First-principles data

formula, space group, system, method, result
antiperovskite Ni₃InN, -, "(111) face, NSP calculation", r2SCAN+rVV10, surface energy σ 1.8 J/m2
Nb₃₂Ge₁₅B, Cm, -, GGA-PBEsol, net magnetic moment μ 0.0 μB/atom
Pb₂MgZn₇Sn₂O₈, P1, -, r2SCAN+rVV10, net magnetic moment μ 0.0 μB/atom
BaSr₆GdMg₈O₁₆, Pm, -, r2SCAN meta-GGA, net magnetic moment μ 0.0 μB/atom